AgCaScF6 (P3) by vdW-DF2 (remark: without LO-TO splitting) → highest zone-center phonon frequency 411 cm⁻¹
HgCd3Se2Te2 (Cmm2) by PBEsol (remark: without LO-TO splitting) → highest zone-center phonon frequency 174 cm⁻¹